InAuO₂ in P6₃/mmc, +1.2% uniaxial deformation along [112̄0] | DFT-LDA (remark: doubtful) | density of states within about 0.2 eV of the Fermi level: 0.062 states/eV per atom
InBNSb in P3m1, using the InBNAs cell parameters | DFT (PBEsol) | density of states within about 0.2 eV of the Fermi level: 0.098 states/eV per atom
zinc-blende Sn₀.₅Ge₀.₅, at 4.5 GPa | DFT-LDA | density of states at the Fermi level: 0.010 states/eV per atom
TlCr₆Na₄O₁₂ in P1̄ | PBE+U | calculated gap between filled and empty bands at the mesh's k-points, which can be wider than the band gap (0 if under 0.1 eV): 0.00 eV
tantalum monoarsenide in P6̄m2 | PET-MAD-S 1.6 (machine-learned potential) | lowest optical phonon at the zone centre (negative if imaginary): 236.6 cm⁻¹
TaNbC2 in R-3m, -1.5% uniaxial strain along [1-100] | DFT (PBEsol) | density of states within about 0.2 eV of the Fermi level: 0.332 states/eV per atom | mean Fermi velocity: 7.566 10⁵ m/s | energy relative to the unstrained cell: 3.970 meV/atom | uniaxial stress, positive in tension: -7.691 GPa
Pd₆FeCr in I4mm | DFT-LDA (remark: doubtful: the run may have ended in a false, metastable or unconverged electronic or spin state) | lattice constant a: 3.772 Å | lattice constant c: 15.12 Å | density: 11.52 g/cm³ | mean distance to the nearest neighbour: 2.649 Å | shortest distance from Fe to its first shell of neighbours: 2.633 Å | longest distance from Fe to its first shell of neighbours: 2.682 Å
ordered CdSe₀.₅S₀.₅ in P4̄m2, under uniaxial strain of +2% in the [100] direction, other dimensions fixed | CHGNet 0.3.0+D3(BJ) (machine-learned potential) | lowest optical phonon at the zone centre (negative if imaginary): 50.23 cm⁻¹
Co₂LaGeSi in I4mm | SCAN | density of states within about 0.2 eV of the Fermi level: 0.591 states/eV per atom
CrTaN₂ in P6̄m2 | MACE-MPA-0 (machine-learned potential) | volume: 10.0 Å³ per atom
CuBr2, sheet | r2SCAN+rVV10 (remark: doubtful: it relaxed to a cell whose proportions differ from the given one's by over 8%; without LO-TO splitting) | highest zone-center phonon: 246 cm⁻¹
Pb₃CdCs₄Br₁₂ in Im3̄m, -1.2% equibiaxial strain in (001) | DFT (PBEsol) | volume: 37.8 Å³ per atom
BST 50/50 in Fm3̄m, +1.5% equibiaxial strain in (001) | HSE06 hybrid DFT | calculated band gap: 3.10 eV; vs experiment: Ba0.5Sr0.5TiO3 (alloy, Pm-3m): optical gap = 3.2 eV (film, spin-coated at 8000 rpm on Si(100), annealed 850 C, reflectance Tauc plot)
PbCa₃F₈ in Cmmm, +1.5% equibiaxial strain in (001) | DFT (PBEsol) | volume: 14.5 Å³ per atom
α-disodium molybdate, -1% equibiaxial strain in (001) | BLYP | energy relative to the unstrained cell: 0.958 meV/atom | mean in-plane stress, positive in tension: -1.089 GPa
YNbCoAu in Amm2, at 6 GPa | r2SCAN meta-GGA | longest distance from Co to its first shell of neighbours: 2.716 Å | change in volume: -4.622 %
Ge₂SiN₄ in P2₁/m, -0.8% equibiaxial strain in (010) | DFT (PBE) | calculated band gap: 2.68 eV
WNbS₃Te in P3m1, -1.5% equibiaxial strain in (0001) | r2SCAN+rVV10 | density of states within about 0.2 eV of the Fermi level: 0.395 states/eV per atom
ordered Cd₀.₅Zn₀.₅Se in P4̄m2 | DFT (PBE) | volume: 26.4 Å³ per atom
SnTi₂PbO₆ in P4/mmm | DFT (PBEsol) (remark: doubtful) | electron effective mass: 0.64 electron masses
CoFe₂Mn in C2/m, under uniaxial strain of -3.6% in the [100] direction, other dimensions fixed | DFT (PBE) | mean distance to the nearest neighbour: 2.374 Å | shortest distance from Mn to its first shell of neighbours: 2.369 Å | longest distance from Mn to its first shell of neighbours: 2.460 Å
Ga₃NPAs in Cm, -2% equibiaxial strain in (001) | LAK | calculated smallest direct gap: 0.463 eV
InHF₂ in P4/mmm | PBEsol+D3(BJ) | calculated band gap: 0.92 eV
Mo₂CoNa₂O₈ in P1̄ | PBE+U | formation energy: -1.98 eV per atom
InCu₂ScO₄ in C2/m, +0.75% uniaxial deformation along [001] | r2SCAN meta-GGA | volume: 13.4 Å³ per atom
AlGa₂InO₆ in R3, +1.2% equibiaxial strain in (0001) | DFT (PBEsol) | strain normal to the (0001) plane: -0.903 %
YLa₃O₆ in Pm, -0.5% equibiaxial strain in (001) | HSE06@PBE | calculated smallest direct gap: 5.733 eV
AlGaSe₃ in C2/m | PET-MAD-S 1.6 (machine-learned potential) | formation energy: -0.78 eV per atom
HfAl₂BaO₆ in P4/mmm | DFT-LDA | calculated band gap: 1.92 eV
HfTi3O8 in Immm | DFT (PBE) (remark: doubtful) | electron effective mass: 1.06 electron masses
Cu6TeSe5 in P3m1, -1% biaxial strain in the (0001) plane | DFT-LDA (remark: doubtful: the k-mesh, or the interpolation on it, may be too coarse) | density of states within about 0.4 eV of the Fermi level: 0.348 states/eV per atom
rock-salt SrO in Fm-3m | rigid-ion Morse (force field) | shear modulus (Hill average): 41.56 GPa | Young's modulus (Hill average): 105.5 GPa | elastic constant C11: 171.5 GPa | elastic constant C12: 28.42 GPa | elastic constant C44: 28.41 GPa; vs experiment: shear modulus = 58.7 GPa, Young's modulus = 143 GPa (cubic, polycrystal, 293 K), C11 = 170 GPa (298 K), C12 = 45 GPa (NaCl type, single crystal, 298 K, adiabatic), C44 = 59 GPa (cubic, single crystal, 300 K)